First-principles data

cyclo[C(C(C)(CH))CHCHCCHCH](ads) on Ru(10-11) by rev-vdW-DF2 → d_min(C–Ru), adsorbate C to surface Ru 2.05 Å, longest intra-adsorbate C-C bond length 1.50 Å